Simulation summary

compound & symmetry & functional & result \\
\hline
PbCaFeNbO6 & F-43m & AM05+U & largest atomic spin magnetic moment 4.283 μB \\
CoNi₃Si₈ & I4/mmm & DFT (r2SCAN) & ΔE relative to the P4/mmm configuration -5.548 meV per atom \\